Simulation summary

DFT (r2SCAN) predicts that tetragonal Sr4AuCd3 (space group P4/mmm, No. 123) has a ρ_calc of 5.85 g/cm3, a formation energy with respect to competing phases of 23 meV atom⁻¹, an E_coh of 2.16 eV/atom and a DOS at E_F of 0.67 per eV per atom.
r2SCAN+rVV10 predicts that rhombohedral HgIn4P4S (space group R3m, No. 160) has a ρ_calc of 5.31 g/cm3, a formation energy with respect to competing phases of 26 meV atom⁻¹ and an E_coh of 3.20 eV/atom.
DFT (r2SCAN) predicts that orthorhombic V3TcB4 (space group Imm2, No. 44) has a ρ_calc of 6.67 g/cm3, a formation energy with respect to competing phases of -3 meV atom⁻¹, an E_coh of 6.43 eV/atom and a DOS at E_F of 0.44 per eV per atom.
DFT (r2SCAN) gives monoclinic Ba2CaUO6 (space group P21/c, No. 14) a ρ_calc of 6.58 g/cm3, a formation energy with respect to competing phases of -52 meV atom⁻¹ and an E_coh of 6.26 eV/atom.
r2SCAN+rVV10 gives monoclinic CaGeI4 (space group C2/m, No. 12) a ρ_calc of 4.53 g/cm3, a formation energy with respect to competing phases of 7 meV atom⁻¹ and an E_coh of 3.09 eV/atom.
r2SCAN+rVV10 predicts that epsilon-In2S3 has a ρ_calc of 4.91 g/cm3, a formation energy with respect to competing phases of 9 meV atom⁻¹ and an E_coh of 3.67 eV/atom. In the lab, In2S3 (I41/amd) shows a density of 4.63 g/cm³ and a cohesive energy of 3.45 eV per atom (heats of formation).
DFT (r2SCAN) predicts that monoclinic In12RuV3O28 (space group Cm, No. 8) has a ρ_calc of 6.52 g/cm3, a formation energy with respect to competing phases of 60 meV atom⁻¹ and an E_coh of 4.83 eV/atom.
DFT (r2SCAN) gives Y3Si6N11 (space group P4bm) a ρ_calc of 4.12 g/cm3, a formation energy with respect to competing phases of -44 meV atom⁻¹ and an E_coh of 6.19 eV/atom.
DFT (r2SCAN) predicts that monoclinic Co15GeB16 (space group Cm, No. 8) has a ρ_calc of 7.57 g/cm3, a formation energy with respect to competing phases of 110 meV atom⁻¹, an E_coh of 5.59 eV/atom and a DOS at E_F of 0.29 per eV per atom.
DFT (r2SCAN) predicts that orthorhombic Sc6Mg5Sn (space group Cmmm, No. 65) has a ρ_calc of 3.09 g/cm3, a formation energy with respect to competing phases of 15 meV atom⁻¹, an E_coh of 3.18 eV/atom and a DOS at E_F of 0.73 per eV per atom.
r2SCAN+rVV10 predicts that CdGa6Te10 (space group C2) has a ρ_calc of 5.60 g/cm3, a formation energy with respect to competing phases of 5 meV atom⁻¹ and an E_coh of 3.02 eV/atom.
DFT (r2SCAN) predicts that cubic CaPd6As (space group Fm-3m, No. 225) has a ρ_calc of 9.81 g/cm3, an E_coh of 4.03 eV/atom and a DOS at E_F of 0.565 per eV per atom.
DFT (r2SCAN) gives CuGa3As2Se2 (space group P-4m2) a ρ_calc of 5.40 g/cm3, a formation energy with respect to competing phases of 9 meV atom⁻¹ and an E_coh of 3.41 eV/atom.
DFT (r2SCAN) gives cubic NdBi (space group Fm-3m, No. 225) (spin-paired calculation) a ρ_calc of 8.52 g/cm3 and a DOS at E_F of 0.117 per eV per atom.
DFT (r2SCAN) gives cubic Na3Os4O12 (space group Im-3, No. 204) a ρ_calc of 7.87 g/cm3, a formation energy with respect to competing phases of 28 meV atom⁻¹, an E_coh of 4.99 eV/atom and a DOS at E_F of 0.53 per eV per atom.
r2SCAN+rVV10 gives monoclinic KAuI3 (space group P21/c, No. 14) a ρ_calc of 5.43 g/cm3, a formation energy with respect to competing phases of -11 meV atom⁻¹ and an E_coh of 2.55 eV/atom.
DFT (r2SCAN) predicts that orthorhombic Ce3Ni2Sn7 (space group Cmmm, No. 65) has a ρ_calc of 7.84 g/cm3, a formation energy with respect to competing phases of -8 meV atom⁻¹, an E_coh of 4.28 eV/atom and a DOS at E_F of 0.42 per eV per atom.
r2SCAN+rVV10 gives monoclinic MgRuO4 (space group P2/c, No. 13) a ρ_calc of 4.96 g/cm3, a formation energy with respect to competing phases of 42 meV atom⁻¹ and an E_coh of 4.95 eV/atom.
DFT (r2SCAN) gives rhombohedral LaGaO3 a ρ_calc of 7.23 g/cm3, a formation energy with respect to competing phases of -15 meV atom⁻¹ and an E_coh of 6.02 eV/atom. Experimentally, LaGaO3 (perovskite, Pnma) has a density of 7.208 g/cm³ (from unit-cell volume).
DFT (r2SCAN) gives Co5Ga (space group C2/m) a ρ_calc of 8.93 g/cm3, a formation energy with respect to competing phases of 41 meV atom⁻¹, an E_coh of 4.43 eV/atom and a DOS at E_F of 0.71 per eV per atom.
DFT (r2SCAN) predicts that ZrRhP (space group Pnma) has a ρ_calc of 8.15 g/cm3, a formation energy with respect to competing phases of -186 meV atom⁻¹, an E_coh of 6.22 eV/atom and a DOS at E_F of 0.08 per eV per atom.
r2SCAN+rVV10 predicts that Rb3SmF6 (space group P21/c) has a ρ_calc of 4.12 g/cm3 and a formation energy with respect to competing phases of 45 meV atom⁻¹.
DFT (r2SCAN) gives Fe3Al8 (space group C2/c) a ρ_calc of 4.27 g/cm3, a formation energy with respect to competing phases of 10 meV atom⁻¹, an E_coh of 4.11 eV/atom and a DOS at E_F of 0.25 per eV per atom.
r2SCAN+rVV10 predicts that triclinic C5H8O5N2 (space group P-1, No. 2) has a ρ_calc of 1.75 g/cm3, a formation energy with respect to competing phases of 107 meV atom⁻¹ and an E_coh of 4.74 eV/atom.